DD-r2SCAN predicts that the complex formed by a Ge atom occupying a Si lattice site and a B atom occupying a Si lattice site in β-N$_4$Si$_3$ (space group P6$_3$/m) (charge-state-specific ground-state geometry) (remark: not checked against measurements) has a minimum eigenvalue of the elastic dipole tensor P(q = -1), electron chemical potential at the VBM (positive for a defect that expands the host) of -5.7 eV, a middle eigenvalue of the elastic dipole tensor, charge state -1, E$_F$ at the valence band maximum (positive for lattice expansion) of -4.6 eV and a largest principal elastic dipole component, q = -1, Fermi level referenced to and set at the VBM (positive sign for lattice dilation) of -4.5 eV.

DFT (r2SCAN) gives the complex formed by a S atom occupying an O lattice site and a S atom occupying an O lattice site in α-quartz O$_2$Si (charge-state-specific ground-state geometry) (remark: not checked against measurements) a P$_{min}$ (q = 0), lowest principal value of the elastic dipole tensor P$_{ij}$ (P > 0 for expansion) of 5.1 eV, a P$_2$ (q = 0), elastic dipole tensor eigenvalue with P$_1$ ≤ P$_2$ ≤ P$_3$ (positive for expansion) of 8.3 eV and a highest principal component of the elastic dipole tensor, P$_{max}$ (charge state 0, positive for expansion of the host) of 14.4 eV.

hybrid DFT (HSE06) predicts that the complex formed by a Cl atom occupying an O lattice site and a Be atom occupying a Ga lattice site in beta-Ga$_2$O$_3$ (space group C2/m) (charge-state-specific ground-state geometry) (remark: not checked against measurements) has a P$_{min}$ (q = 0), lowest principal value of the elastic dipole tensor P$_{ij}$ (P > 0 for expansion) of -1.8 eV, a P$_2$ (q = 0), elastic dipole tensor eigenvalue with P$_1$ ≤ P$_2$ ≤ P$_3$ (positive for expansion) of -1.8 eV and a highest principal component of the elastic dipole tensor, P$_{max}$ (charge state 0, positive for expansion of the host) of 8.2 eV.

DD-r2SCAN predicts that the complex formed by an Y atom occupying an Al lattice site and a Ca atom occupying an Al lattice site in corundum (Al$_2$O$_3$) (charge-state-specific ground-state geometry) (remark: not checked against measurements) has a minimum eigenvalue of the elastic dipole tensor P(q = -1), electron chemical potential at the VBM (positive for a defect that expands the host) of 22.3 eV, a middle eigenvalue of the elastic dipole tensor, charge state -1, E$_F$ at the valence band maximum (positive for lattice expansion) of 52.2 eV and a largest principal elastic dipole component, q = -1, Fermi level referenced to and set at the VBM (positive sign for lattice dilation) of 55.1 eV.

DD-r2SCAN gives the complex formed by a S atom occupying an O lattice site and an In atom occupying a Hf lattice site in monoclinic HfO$_2$ (space group P2$_1$/c) (charge-state-specific ground-state geometry) (remark: not checked against measurements) a minimum eigenvalue of the elastic dipole tensor P(q = +1), electron chemical potential at the VBM (positive for a defect that expands the host) of 6.5 eV, a middle eigenvalue of the elastic dipole tensor, charge state +1, E$_F$ at the valence band maximum (positive for lattice expansion) of 15.9 eV and a largest principal elastic dipole component, q = +1, Fermi level referenced to and set at the VBM (positive sign for lattice dilation) of 20.5 eV.

hybrid DFT (HSE06) gives the complex formed by a Ti atom occupying a Zr lattice site and a La atom occupying a Zr lattice site in baddeleyite (O$_2$Zr) (charge-state-specific ground-state geometry) (remark: not checked against measurements) a minimum eigenvalue of the elastic dipole tensor P(q = -1), electron chemical potential at the VBM (positive for a defect that expands the host) of 4.5 eV, a middle eigenvalue of the elastic dipole tensor, charge state -1, E$_F$ at the valence band maximum (positive for lattice expansion) of 10.7 eV and a largest principal elastic dipole component, q = -1, Fermi level referenced to and set at the VBM (positive sign for lattice dilation) of 22.9 eV.

DFT (r2SCAN) predicts that the complex formed by F in an interstitial position and a Si vacancy in 4H-CSi (space group P6$_3$mc) (charge-state-specific ground-state geometry) (remark: not checked against measurements) has a minimum eigenvalue of the elastic dipole tensor P(q = -2), electron chemical potential at the VBM (positive for a defect that expands the host) of 7.3 eV, a middle eigenvalue of the elastic dipole tensor, charge state -2, E$_F$ at the valence band maximum (positive for lattice expansion) of 10.2 eV and a largest principal elastic dipole component, q = -2, Fermi level referenced to and set at the VBM (positive sign for lattice dilation) of 19.6 eV.

hybrid DFT (HSE06) predicts that interstitial Hf in cubic BAs (space group F-43m) (in the lowest form on its migration path) (remark: not checked against measurements) has a P$_{min}$ (q = 0), lowest principal value of the elastic dipole tensor P$_{ij}$ (P > 0 for expansion) of 12.1 eV, a P$_2$ (q = 0), elastic dipole tensor eigenvalue with P$_1$ ≤ P$_2$ ≤ P$_3$ (positive for expansion) of 12.1 eV and a highest principal component of the elastic dipole tensor, P$_{max}$ (charge state 0, positive for expansion of the host) of 50.5 eV.